First-principles data

formula	space group	system	method	remark	result
Zr4TiV3As4	C2/m	-	PBEsol+DMFT	-	largest lasting moment of a d shell in the paramagnet 0.201 μB; largest instantaneous moment of a d shell 1.830 μB; mass enhancement of the quasiparticles 1.178
hexagonal SeTi	P6₃/mmc, #194	-1% strain applied along the [0001] axis	PBEsol+DMFT	-	largest lasting moment of a d shell in the paramagnet 0.201 μB; largest instantaneous moment of a d shell 1.655 μB; mass enhancement of the quasiparticles 1.304
hexagonal FeIr₆Nb	P6̄m2, #187	-	PBEsol+DMFT	not the ground state	largest lasting moment of a d shell in the paramagnet 1.764 μB; largest instantaneous moment of a d shell 2.421 μB; mass enhancement of the quasiparticles 1.974
orthorhombic CuMoPtW	Pmmm, #47	-	PBEsol+DMFT	-	largest lasting moment of a d shell in the paramagnet 0.141 μB; largest instantaneous moment of a d shell 1.747 μB; mass enhancement of the quasiparticles 1.061
löllingite (As₂Fe)	-	-	PBEsol+DMFT	-	largest lasting moment of a d shell in the paramagnet 0.304 μB; largest instantaneous moment of a d shell 1.651 μB
orthorhombic C₂SiV	Pmn2₁, #31	at the lattice parameters of WSiC₂	PBEsol+DMFT	-	largest lasting moment of a d shell in the paramagnet 0.358 μB; largest instantaneous moment of a d shell 1.725 μB; mass enhancement of the quasiparticles 1.297
CaF2-type NiSi₂	-	-	PBEsol+DMFT	-	largest lasting moment of a d shell in the paramagnet 0.033 μB; largest instantaneous moment of a d shell 0.971 μB; mass enhancement of the quasiparticles 1.060
tetragonal In₂Rh	I4/mcm, #140	-	PBEsol+DMFT	-	largest lasting moment of a d shell in the paramagnet 0.049 μB; largest instantaneous moment of a d shell 1.141 μB; mass enhancement of the quasiparticles 1.054
tetragonal AlNi₂Pd	P4/mmm, #123	-1.5% strain applied along the [001] axis	PBEsol+DMFT	-	largest lasting moment of a d shell in the paramagnet 0.225 μB; largest instantaneous moment of a d shell 1.006 μB; mass enhancement of the quasiparticles 1.836
tetragonal PtTiZn	P4mm, #99	-	PBEsol+DMFT	-	largest lasting moment of a d shell in the paramagnet 0.409 μB; largest instantaneous moment of a d shell 1.699 μB; mass enhancement of the quasiparticles 1.319
YTi2N3	P-3m1	on the lattice of YZr2N3	PBEsol+DMFT	-	largest lasting moment of a d shell in the paramagnet 0.134 μB; largest instantaneous moment of a d shell 1.409 μB; mass enhancement of the quasiparticles 1.240
cubic Au₃NbSe₄	P4̄3m, #215	-	PBEsol+DMFT	-	largest lasting moment of a d shell in the paramagnet 0.019 μB; largest instantaneous moment of a d shell 1.698 μB
cubic AlFeNiTa	F4̄3m, #216	at the lattice parameters of TaFeIrAl	PBEsol+DMFT	-	largest lasting moment of a d shell in the paramagnet 0.928 μB; largest instantaneous moment of a d shell 1.880 μB; mass enhancement of the quasiparticles 2.059
cubic Al₂NiPt	Fm3̄m, #225	-	PBEsol+DMFT	-	largest lasting moment of a d shell in the paramagnet 0.060 μB; largest instantaneous moment of a d shell 0.925 μB; mass enhancement of the quasiparticles 1.131
tetragonal CaIr₃Ti₂	P4/mmm, #123	-	PBEsol+DMFT	-	largest lasting moment of a d shell in the paramagnet 0.062 μB; largest instantaneous moment of a d shell 1.544 μB; mass enhancement of the quasiparticles 1.055
L12 AlNi₃	-	-1% strain applied along the [001] axis	PBEsol+DMFT	-	largest lasting moment of a d shell in the paramagnet 0.156 μB; largest instantaneous moment of a d shell 1.001 μB; mass enhancement of the quasiparticles 1.651
tetragonal Al₃MoRu₄	P4/mmm, #123	-	PBEsol+DMFT	-	largest lasting moment of a d shell in the paramagnet 0.093 μB; largest instantaneous moment of a d shell 1.699 μB; mass enhancement of the quasiparticles 1.124
monoclinic Ca₂HfN₄V	P2/m, #10	at the lattice parameters of Ca₂HfTaN₄	PBEsol+DMFT	-	largest lasting moment of a d shell in the paramagnet 0.702 μB; largest instantaneous moment of a d shell 1.724 μB; mass enhancement of the quasiparticles 1.734
NbIr3	Pm-3m	-	PBEsol+DMFT	-	largest lasting moment of a d shell in the paramagnet 0.001 μB; largest instantaneous moment of a d shell 1.690 μB; mass enhancement of the quasiparticles 1.011
triclinic CuNb₂OS₅	P1, #1	+4.5% strain applied along the [010] axis	PBEsol+DMFT	-	largest lasting moment of a d shell in the paramagnet 0.046 μB; largest instantaneous moment of a d shell 1.617 μB; mass enhancement of the quasiparticles 1.023
V3Si	Pm-3m	-	PBEsol+DMFT	-	largest lasting moment of a d shell in the paramagnet 0.324 μB; largest instantaneous moment of a d shell 1.850 μB; mass enhancement of the quasiparticles 1.381
hexagonal B₆NbTa₂	P6/mmm, #191	-	PBEsol+DMFT	-	largest lasting moment of a d shell in the paramagnet 0.055 μB; largest instantaneous moment of a d shell 1.677 μB; mass enhancement of the quasiparticles 1.025
B19 IrMo	-	-	PBEsol+DMFT	-	largest lasting moment of a d shell in the paramagnet 0.056 μB; largest instantaneous moment of a d shell 1.763 μB; mass enhancement of the quasiparticles 1.075
rhombohedral Mo₃Nb₂	R3̄m, #166	-	PBEsol+DMFT	-	largest lasting moment of a d shell in the paramagnet 0.007 μB; largest instantaneous moment of a d shell 1.756 μB; mass enhancement of the quasiparticles 1.092
cubic CrNi₃	Pm3̄m, #221	at the lattice parameters of CrIr₃	PBEsol+DMFT	-	largest lasting moment of a d shell in the paramagnet 4.236 μB; largest instantaneous moment of a d shell 4.342 μB
rhombohedral perovskite CrLaO₃	-	-	PBEsol+DMFT	not the ground state	largest lasting moment of a d shell in the paramagnet 2.879 μB; largest instantaneous moment of a d shell 3.026 μB
rhombohedral O₂PbV	R3̄m, #166	-	PBEsol+DMFT	-	largest lasting moment of a d shell in the paramagnet 1.956 μB; largest instantaneous moment of a d shell 2.164 μB
cubic H₆LiLuRu	F4̄3m, #216	-	PBEsol+DMFT	-	largest lasting moment of a d shell in the paramagnet 0.043 μB; largest instantaneous moment of a d shell 1.285 μB
trigonal O₂TiZr	P321, #150	-	PBEsol+DMFT	-	largest lasting moment of a d shell in the paramagnet 0.047 μB; largest instantaneous moment of a d shell 1.463 μB; mass enhancement of the quasiparticles 1.176
tetragonal Ni₂PbPt	I4̄m2, #119	-	PBEsol+DMFT	-	largest lasting moment of a d shell in the paramagnet 0.283 μB; largest instantaneous moment of a d shell 0.994 μB; mass enhancement of the quasiparticles 1.805
monoclinic Cl₂V	C2/m, #12	strained +4.5% in shear between [010] and [001]	PBEsol+DMFT	-	largest lasting moment of a d shell in the paramagnet 2.964 μB; largest instantaneous moment of a d shell 3.044 μB
MoSiGe	P3212	-	PBEsol+DMFT	-	largest lasting moment of a d shell in the paramagnet 0.062 μB; largest instantaneous moment of a d shell 1.699 μB